Simulation summary

When F on O's site in ZrO2 in P42/nmc (in the growth that favours it most, with chemical potentials relative to the elements of -4.95 eV for F and -5.34 eV for O) is calculated with r²SCAN with HSE06 band edges (remark: not checked against measurements), the ΔE_f(q = +1) with the Fermi energy at the VBM is -4.51 eV, the ΔE_f(q = -1) with the Fermi energy at the VBM is 6.21 eV and the midgap formation energy is -1.65 eV.
We ran r²SCAN+SOC + Boltzmann transport with a constant relaxation time on tetragonal ScAu4 in I4/m (r2SCAN-relaxed structure) (remark: the same calculation in r2SCAN missed its lab check on Hall coefficients for a constant mean free path; a component's sign depends on the scattering that is assumed) and found that its ordinary R_H at 295 K (H ∥ a, low-field limit, negative if electron-like) is 1.83 ×10⁻¹⁰ m³/C, its low-field ordinary Hall coefficient R_H at 295 K for B ∥ c is -1.49 ×10⁻¹⁰ m³/C and its ordinary Hall coefficient R_0 in the weak-field limit at 295 K, averaged over directions (negative for electron-like carriers) is 0.726 ×10⁻¹⁰ m³/C.
We ran RPBE on r²SCAN geometries on one impact of a neutral 25 eV Ar atom on dimerized Si(100) (2×1) with a single Cl chemisorbed on every dimer atom (incident along the normal, aimed at a point 0.1 Å from the highest Si atom, on a line that passes 0.75 Å from Cl 1.9 Å above the top and 0.10 Å from Si at the top, slab at 0 K) (remark: not checked against measurements; a longer run might end differently; one trajectory, not a mean; too near zero to tell its sign) and found that its residual energy change ΔE (relaxed slab and departed species at rest minus unperturbed slab and free projectile) is 0.09 eV.
When the reaction GaF2Br(g) + e⁻ → GaF2⁺(g) + Br⁻(g) + e⁻ is calculated with r²SCAN-D4//ωB97X-D3(BJ) (remark: not checked against measurements), the thermodynamic threshold (T = 0 K) is 9.60 eV.
We ran r²SCAN + T-matrix and Boltzmann transport on O on Ge's site in diamond-cubic Ge in Fd-3m (charge -2, O relaxed off the site, like an interstitial beside a vacancy, no free-carrier scattering, 1e20 defects/cm³, 300 K, relaxation-time approximation) (remark: this method missed its lab check on dopants that give free carriers; rough, as its electronic state depends on the k-points; rough, as an atom is too loosely held to be harmonic; sensitive to a small gap between the defect's levels) and found that its phonon frequency at 50% cumulative lattice thermal conductivity is 0.85 THz and its cutoff phonon mean free path for 50% accumulation of κ_lat is 520 nm.
When the gas-phase dissociation SiEtCl → SiEt + Cl is calculated with PBE0-D3(BJ)//ωB97X-D3(BJ) (remark: not checked against measurements), the D_0 is 4.49 eV.
We ran a mean-field microkinetic model on r²SCAN+rVV10//rev-vdW-DF2 (worse than guessing on published processes) on Ir thermal ALD (Ir(EtCp)(CHD)/purge/CH3CH2OH/purge) on Ir(111) (doses: 10 Pa for 2 s then 100 Pa for 10 s, with 5 s purges, chd: 1,3-cyclohexadiene) (remark: this model missed its lab check; the model has no sink for the precursor's carbon, so any that stays limits growth; no growth of Ir, with solid C favoured; that may be false, as this functional puts deposition too far uphill) and found that its net Ir atom uptake per ALD cycle at 100 °C is 0.00 atoms/nm², its net Ir atom uptake per ALD cycle at 200 °C is 0.00 atoms/nm², its net Ir atom uptake per ALD cycle at 300 °C is 0.00 atoms/nm² and its net Ir atom uptake per ALD cycle at 400 °C is 0.00 atoms/nm².
When P_N in alpha-GaN (lowest-energy configuration for each charge state) is calculated with HSE (remark: not checked against measurements), the relaxation volume in charge state +1 with the Fermi level at the valence band maximum is 14.6 Å³, the relaxation volume in charge state +1 with the Fermi level at the conduction band minimum is 20.7 Å³, the ∂E^f/∂ε_biax, (001) plane, tensile ε > 0, q = +1, E_F = VBM is -253 meV/%, the strain sensitivity of the defect formation energy under [100] uniaxial tensile stress, signed minimum over orientations (q = +1, Fermi level at VBM) is -109 meV/% and the max ∂E_form/∂ε for [100] uniaxial stress, tension positive, maximum taken over orientations, charge state q = +1, ε_F = VBM is -40 meV/%.